Computed values

We ran r2SCAN meta-GGA on FeNi (space group C2/m) and found that its average QTAIM charge of Fe is 0.28 e and its average QTAIM charge of Ni is -0.28 e.